fcc Ru by DFT-LDA => density of states within about 0.2 eV of the Fermi energy 1.102 states/eV per atom, average Fermi velocity 6.687 10⁵ m/s
Cd1 Hf1 (space group P4/nmm, #129), (110)-oriented surface, t_film = 8.6 Å by r²SCAN+D3(BJ) => density of states within about 0.2 eV of the Fermi energy 0.743 states/eV per atom
As1 Mo1 P1 (space group Cmc2_1, #36), (010)-oriented surface, t_film = 11.6 Å by r2SCAN meta-GGA => density of states within about 0.2 eV of the Fermi energy 0.297 states/eV per atom
B20 AuBe, (001)-oriented surface, t_film = 4.7 Å by r2SCAN meta-GGA (remark: doubtful) => density of states within about 0.2 eV of the Fermi energy 0.359 states/eV per atom
aurostibite (AuSb2), (001)-oriented surface, t_film = 10.2 Å by r2SCAN meta-GGA => density of states within about 0.2 eV of the Fermi energy 0.370 states/eV per atom
6R-CaSi2 (space group R-3m, #166), (11-20)-oriented surface, t_film = 5.8 Å by r2SCAN meta-GGA => density of states within about 0.2 eV of the Fermi energy 0.416 states/eV per atom
Al2 Cu1 Ru1 (space group P4/mmm, #123), (110)-oriented surface, t_film = 8.6 Å by r2SCAN meta-GGA (remark: doubtful) => density of states within about 0.2 eV of the Fermi energy 0.357 states/eV per atom
CaF2-type NiSi2, (111)-oriented surface, t_film = 6.2 Å by DFT (PBEsol) => density of states within about 0.2 eV of the Fermi energy 0.441 states/eV per atom
Cu, film, in (001) orientation,, thickness of about 11 Å, with substitution of the outermost Cu by Au by DFT (PBE) => density of states within about 0.2 eV of the Fermi energy 0.294 states/eV per atom
Fe1 Mn1 Ni1 (space group P3m1, #156), (11-20)-oriented surface, t_film = 3.7 Å by DFT (PBE) (remark: doubtful) => density of states within about 0.2 eV of the Fermi energy 1.720 states/eV per atom
bcc Au, (110)-oriented surface, t_film = 6.9 Å by r2SCAN meta-GGA => density of states within about 0.2 eV of the Fermi energy 0.274 states/eV per atom
Co1 Fe1, film, in (110) orientation,, thickness of about 12 Å, with substitution of the outermost Fe by Pt by DFT-LDA => density of states within about 0.2 eV of the Fermi energy 0.987 states/eV per atom, spin polarization around the Fermi energy -43.86 %, largest single-site spin moment (m_max) 2.597 μB
HfTiGe2Si2 (space group C2), (100) surface, 4.4 Å film by RPBE (remark: doubtful) => density of states within about 0.2 eV of the Fermi energy 0.329 states/eV per atom
MnP-type PtSi, (100)-oriented surface, t_film = 11.1 Å by PW91 => density of states within about 0.2 eV of the Fermi energy 0.296 states/eV per atom
Mo, (001) film, about 8 Å thick by r2SCAN meta-GGA => density of states within about 0.2 eV of the Fermi energy 1.366 states/eV per atom
FeB-type YNi by DFT (PBEsol) (remark: doubtful: the k-mesh, or the interpolation on it, may be too coarse) => density of states within about 0.2 eV of the Fermi energy 0.748 states/eV per atom
NiGe, (001) film, about 9 Å thick by DFT (PBEsol) (remark: doubtful) => density of states within about 0.2 eV of the Fermi energy 0.487 states/eV per atom
C1 N1 Nb2 (space group R-3m, #166), (11-20)-oriented surface, t_film = 4.7 Å by DFT (PBE) => density of states within about 0.2 eV of the Fermi energy 0.570 states/eV per atom
Na3 Sn1, film, in (100) orientation,, thickness t ≈ 10 Å by DFT (PBEsol) => density of states within about 0.2 eV of the Fermi energy 0.592 states/eV per atom
NbC (space group P63/mmc), (11-20) surface, 7.8 Å film by r2SCAN meta-GGA => density of states within about 0.2 eV of the Fermi energy 0.381 states/eV per atom
Fe1 Sb2, film, in (010) orientation,, thickness of about 13 Å, with substitution of the outermost Sb by As by DFT (PBE) => density of states within about 0.2 eV of the Fermi energy 0.632 states/eV per atom, spin polarization around the Fermi energy -34.39 %, largest single-site spin moment (m_max) 1.434 μB
Co1 Ni1 Si2 (space group Pmc2_1, #26), (010)-oriented surface, t_film = 5.8 Å by r2SCAN meta-GGA => density of states within about 0.2 eV of the Fermi energy 0.725 states/eV per atom
C2 Si1 W1 (space group R3m, #160), (11-20)-oriented surface, t_film = 9.3 Å by r2SCAN meta-GGA => density of states within about 0.2 eV of the Fermi energy 0.364 states/eV per atom
Janus PtSSe (space group P3m1) by r2SCAN meta-GGA (remark: doubtful) => density of states within about 0.2 eV of the Fermi energy 0.118 states/eV per atom